Computed values

r²SCAN+rVV10 gives CrV2Se2S4 (space group Pc, #7) a chromium phonon band centre of 260 1/cm, a vanadium phonon band centre of 250 1/cm, a selenium phonon band centre of 165 1/cm and a sulfur phonon band centre of 270 1/cm.